According to PBEsol, a (010)-oriented surface of Ba₂Si [Pnma, no. 62] (5.3 Å thin film) has an E_surf of 0.38 J m⁻². According to PBEsol, IrRh3 [Pmmm] has a ΔH_f of -0.01 eV/atom. At the vdW-DF level, Ti4RuPd [P4/mmm] shows a near-Fermi-level density of states (DOS, window half-width ≈ 0.2 eV) of 0.721 states/eV per atom. According to PBEsol+D3, a sheet of InSbSe [Pm] (2 layers) (remark: doubtful) has an electron affinity χ of 3.80 eV. According to TASK, ScIn2CrO6 [R3] has a largest atomic spin magnetic moment of 3.056 Bohr magnetons. At the PBEsol level, a lutetium atom occupying an yttrium lattice site (Lu_{Y}) (next to 3 Bi, 2 Ga and 10 Y) in Bi₃Ga₃Y₁₀ [P6̄2m, no. 189] (substitution level 1/20) shows an energy of substitution of 0.25 eV. According to r2SCAN, neutral antisite zirconium on the palladium sublattice (Zr_{Pd}) (site 1 of 5) in Pd₁₂Zr₃Sc [P4/mmm, no. 123] (32-atom cell, chemical potentials of the pure elements) has a formation enthalpy of 2.59 eV. According to HSE06, a technetium atom occupying a rhenium lattice site (Tc_{Re}) in ReCoBa₂O₆ [Fm3̄m, no. 225] (substitution level 1/4) (remark: not the ground state) has a calculated largest gap near E_F of 0.657 eV, a calculated highest occupied to lowest unoccupied eigenvalue gap of 0.657 eV, a M_tot per cell of 8 Bohr magnetons and a largest atomic spin magnetic moment of 2.700 Bohr magnetons.